DFT results

## Co2MgNb, (110)-cut slab, about 11 Å thick, with indium in place of the outermost magnesium
HSE06 results
average DOS within approximately ±0.2 eV of the Fermi level: 0.449 states/eV per atom
spin polarisation in the vicinity of the Fermi level: 5.29 %
largest on-site spin moment: 1.653 μ_B

## Ga5Mn2Ti (100) (I4/mmm), slab thickness = 7.6 Å
r2SCAN results
average DOS within approximately ±0.2 eV of the Fermi level: 0.509 states/eV per atom
spin polarisation in the vicinity of the Fermi level: -4.02 %
largest on-site spin moment: 4.128 μ_B

## AlBaPdSi2 (100) (I-4m2), slab thickness = 4.3 Å
HSE06 results
average DOS within approximately ±0.2 eV of the Fermi level: 0.192 states/eV per atom

## Ba3Cl2Sn (100) (Immm), slab thickness = 9.5 Å
LDA results
average DOS within approximately ±0.2 eV of the Fermi level: 0.263 states/eV per atom

## GdCu2In (Fm-3m), (110) surface, 9.3 Å film
PBEsol+SOC results
average DOS within approximately ±0.2 eV of the Fermi level: 0.810 states/eV per atom
largest on-site spin moment: 6.779 μ_B
maximum magnitude of the site-projected orbital moment: 0.193 μ_B

## Nb3V4Sn2 (P-3m1), (11-20) surface, 6.7 Å film
HSE06 results
average DOS within approximately ±0.2 eV of the Fermi level: 0.612 states/eV per atom

## Fe2Ni4Pt (Cm)
r2SCAN+rVV10 results
average DOS within approximately ±0.2 eV of the Fermi level: 0.788 states/eV per atom
spin polarisation in the vicinity of the Fermi level: -61.85 %
largest on-site spin moment: 3.185 μ_B

## InZnZr2 (110) (P4/mmm), slab thickness = 4.3 Å
LDA results
average DOS within approximately ±0.2 eV of the Fermi level: 1.812 states/eV per atom

## Al2GaNi4Y (11-20) (R-3m), slab thickness = 6.0 Å
PBEsol results
average DOS within approximately ±0.2 eV of the Fermi level: 0.624 states/eV per atom

## FePt8, (100) film, about 8 Å thick ({110} on the underlying cubic axes)
HSE06 results
average DOS within approximately ±0.2 eV of the Fermi level: 0.507 states/eV per atom
spin polarisation in the vicinity of the Fermi level: -12.03 %
largest on-site spin moment: 3.798 μ_B

## MoNbS6V (Cm)
r2SCAN results
average DOS within approximately ±0.2 eV of the Fermi level: 0.354 states/eV per atom

## CoCuAl (P21/m), (100) surface, 11.5 Å film
r2SCAN+rVV10 results
average DOS within approximately ±0.2 eV of the Fermi level: 0.454 states/eV per atom
spin polarisation in the vicinity of the Fermi level: -32.61 %
largest on-site spin moment: 1.810 μ_B

## CaCd2Cu9, (100)-cut slab, about 8 Å thick, with zinc in place of the outermost cadmium
LDA results
remark: doubtful
average DOS within approximately ±0.2 eV of the Fermi level: 0.311 states/eV per atom

## L12 Fe3Ga (311), slab thickness = 5.4 Å
r2SCAN+rVV10 results
average DOS within approximately ±0.2 eV of the Fermi level: 0.615 states/eV per atom
spin polarisation in the vicinity of the Fermi level: -47.81 %
largest on-site spin moment: 3.022 μ_B

## IrMnTi4 (P4/mmm)
HSE06 results
average DOS within approximately ±0.2 eV of the Fermi level: 0.681 states/eV per atom
spin polarisation in the vicinity of the Fermi level: -3.79 %
largest on-site spin moment: 0.152 μ_B

## CoHfNiZr (Amm2)
HSE06 results
average DOS within approximately ±0.2 eV of the Fermi level: 0.659 states/eV per atom
average v_F: 3.433 10⁵ m/s